Computed values

When a Pt_Ga center in alpha-gallia is calculated with r2SCAN meta-GGA, the shortest Pt–O separation, defect charge +2 is 1.97 Å, the Δr(Pt) from the lattice site, q = +2 is 0.15 Å, the shortest Pt–O separation, defect charge +1 is 2.02 Å and the Δr(Pt) from the lattice site, q = +1 is 0.13 Å.